Crystal  Space group  Case  Method  Result
Al3 Co1 Ni2  C2/m, #12  -  PBEsol  density of states within about 0.4 eV of the Fermi level 0.589 states/eV per atom; energy relative to the P21/m order 9.162 meV/atom
MgCdSn2O4  P3m1  -  PBEsol  density of states within about 0.4 eV of the Fermi level 0.173 states/eV per atom
C3 Hf1 Nb2  C2/m, #12  C2/m order with 44% unlike pairs  LDA  density of states within about 0.4 eV of the Fermi level 0.325 states/eV per atom
C2 Ge3 Si3  Pmm2, #25  +3.6% biaxial strain in the (001) plane, other dimensions held  PBEsol  density of states within about 0.4 eV of the Fermi level 0.146 states/eV per atom; mean in-plane stress, positive in tension 8.233 GPa
Li2 Se2 V1  P-4m2, #115  spins alternating (100) planes  PBEsol  density of states within about 0.4 eV of the Fermi level 0.508 states/eV per atom; largest spin moment on one atom 2.247 μB; energy relative to the ferromagnetic start 60.95 meV per V atom
Y5Pb3  P63/mcm  +1% biaxial strain in the (10-10) plane  LDA  density of states within about 0.4 eV of the Fermi level 0.692 states/eV per atom
Al3 Nb2 Ti3  P63/mcm, #193  +0.75% biaxial strain in the (10-10) plane  vdW-DF-C09  density of states within about 0.4 eV of the Fermi level 0.872 states/eV per atom
Ti8C5  R-3m  -  PBE  density of states within about 0.4 eV of the Fermi level 0.511 states/eV per atom